Simulation summary

- tetragonal Ba1 O6 Sr1 Ti2 [I4mm, #107]: rSCAN (remark: doubtful: it includes the strain energy of another functional's geometry) energy relative to the Pmm2 order 7.796 meV/atom